r2SCAN run on tetragonal Rh₃Ru (100) surface (I4/mmm), 5.7-Å-thick slab finished: work function = 4.92 eV
LDA run on monoclinic NbS₂ (Cm) finished: density of states within about 0.4 eV of the Fermi level = 0.726 states/eV per atom
HSE06 run on rock-salt SrO (Fm-3m), Br substituting for O, 1 in 16 finished: computed widest gap near the Fermi level = 4.458 eV, computed gap between filled and empty levels = 0.000 eV; vs experiment: undoped SrO (Fm-3m): band gap = 5.8 eV
HSE06 run on tetragonal Ir₂UGe₂ (100) surface (P4/nmm), 8.3-Å-thick slab (remark: not the ground state) finished: computed band gap = 0.00 eV
HSE06 run on VCrPt6 (P4/mmm) (remark: doubtful: it includes the strain energy of another functional's geometry) finished: energy of mixing from VPt3 and CrPt3 in the Pm-3m structure = -8.176 meV/atom
BEEF-vdW run on orthorhombic Sc₅SbSe₄ (010) surface (Immm), 9.7-Å-thick slab finished: work function = 3.41 eV
HSE06 run on monoclinic Ni₂Co₅ (001) surface (C2/m), 16.2-Å-thick slab finished: computed band gap = 0.00 eV
r2SCAN0 run on orthorhombic HfLa₂O₅ (Cmcm), neutral vacant hafnium site, supercell of 48 atoms (remark: doubtful) finished: computed widest gap near the Fermi level = 2.795 eV
r2SCAN run on NaCl-type CoC finished: density of states within about 0.4 eV of the Fermi level = 0.772 states/eV per atom
mTASK run on AlVO4 (P2/c) finished: computed widest gap near the Fermi level = 2.355 eV, computed gap between filled and empty levels = 2.355 eV
PBEsol run on orthorhombic In₂CuAgTe₂S₂ (Fmm2) finished: energy of mixing from AgCuIn2S4 and AgCuIn2Te4 in the I-42m structure = 39.17 meV/atom
rev-vdW-DF2 run on rhombohedral La₂GeI₂ (R3̄m), nanosheet, 2-layer stack finished: mean distance to the nearest neighbour = 3.161 Å, height between the outermost atoms = 18.27 Å, mean spacing of the layers = 10.79 Å
PET-MAD-S 1.6 (machine-learned potential) run on Ag2PbBr4 (C2/m), (110) surface, 12.7 Å film finished: surface energy = 0.18 J/m2
MS1 run on tetragonal WV₂HfN₂ (P4mm) finished: density of states within about 0.2 eV of the Fermi level = 0.534 states/eV per atom
r2SCAN run on trigonal PdCo₂La₆ (112̄0) surface (P3̄1m), 3.5-Å-thick slab finished: work function = 2.73 eV
EV93 run on cation-ordered wurtzite WZn₃N₄, bismuth-for-zinc substitution (site 2 of 2), substituted fraction x = 1/12 finished: net spin moment of the cell = 0.998 μB, largest spin moment on one atom = 0.253 μB